MgFeGaO4 [Imma, No. 74], (110) facet
functional: r²SCAN+U
surface energy σ: 1.24 J/m^2

NaNd5Se8 [I-4]
functional: DD-r²SCANH
remark: 4f levels left out
smallest vertical gap relative to the band gap E_g, both from DD-r2SCANH: 0.00 eV

MgZn2-type ZrTc2
functional: DFT (PBEsol)
net magnetization: 0.00 μB per atom

Na8Tl7Ni8(BF4)F44 [P1, No. 1]
functional: HSE06 hybrid DFT
calculated density: 4.88 g/cm^3
energy above the convex hull of competing phases: 47 meV atom⁻¹

Hf2Rh3In2 [R-3m], neutral In vacancy, In-rich
functional: r2SCAN meta-GGA
E_f: 2.10 eV

barylite-1O (BaBe2Si2O7)
functional: r²SCAN+rVV10
K_0: 97 GPa

ordered NaIn0.5Al0.5Te2 [I-4, No. 82]
functional: an optimally tuned hybrid (PBE-based)
optimally tuned short-range exact-exchange fraction: 37.7 %
spread of the Wannier function used for tuning: 3.11 Å²

LiSr2ReN4 [P21/m, No. 11]
functional: r²SCAN+rVV10
K_0: 87 GPa

Sc2Cu5Ga3 [Cmc21]
functional: r2SCAN meta-GGA
calculated density: 7.03 g/cm^3
energy above the convex hull of competing phases: 46 meV atom⁻¹
cohesive energy: 3.94 eV per atom
N(E_F): 0.26 per eV per atom

barium bromate [Fdd2, No. 43]
functional: r²SCAN+rVV10
ΔE_f: -0.78 eV per atom
measured: Ba(BrO3)2 (phase not stated): formation enthalpy = -752.66 kJ/mol (298 K)

NiHf15O32 [P1]
functional: r2SCAN meta-GGA
K_0: 209 GPa

L12 LaPd3 [Pm-3m]
functional: r2SCAN meta-GGA
K_0: 119 GPa

ordered Tl6Mg0.75Cd0.25Cl8 [Pm-3m, No. 221]
functional: HSEsol
calculated E_g (with SOC): 2.99 eV
calculated density: 5.23 g/cm^3
energy above the convex hull of competing phases: 13 meV atom⁻¹

Sc3AsTe [P21/m, No. 11], (001) facet
functional: r²SCAN+rVV10
surface energy σ: 1.01 J/m^2

MgNi2P [Pnma, No. 62]
functional: r2SCAN meta-GGA
calculated density: 5.71 g/cm^3
energy above the convex hull of competing phases: -14 meV atom⁻¹
cohesive energy: 4.18 eV per atom
N(E_F): 0.35 per eV per atom

CuAu-I ordered In0.5Ga0.5As, (112) facet
functional: r2SCAN meta-GGA
molecular CH4 adsorption energy (DFT, r2SCAN): -0.10 eV

RaTaSe3 [P63/mmc, No. 194]
functional: r²SCAN+rVV10
calculated density: 7.93 g/cm^3
energy above the convex hull of competing phases: -67 meV atom⁻¹
cohesive energy: 5.15 eV per atom
N(E_F): 0.27 per eV per atom

NiMn2Se4 [Fd-3m, No. 227]
functional: r2SCAN meta-GGA
ΔE_f: -0.66 eV per atom

HfZr5N5 [C2/m, No. 12]
functional: DFT (PBEsol)
calculated density: 8.31 g/cm^3
energy above the convex hull of competing phases: 9 meV atom⁻¹
N(E_F): 0.40 per eV per atom

LaPtTlH2 [P63/mmc, No. 194], neutral V_La center, La-rich
functional: r2SCAN meta-GGA
E_f: 3.06 eV

YAg2Al3 [P6/mmm, No. 191], neutral V_Al center
functional: r2SCAN meta-GGA
total magnetic moment change ΔM upon vacancy formation: 0.00 μB

Nb36OsSi23 [Pmm2], (102) surface
functional: r2SCAN meta-GGA
surface energy σ: 2.42 J/m^2

TbMgSb [P4/nmm]
functional: r²SCAN+rVV10
cell volume per atom: 25.8 Å3/atom

Ca2MnGe2O7 [P-421m, No. 113], (102) facet
functional: r2SCAN meta-GGA
surface energy σ: 0.88 J/m^2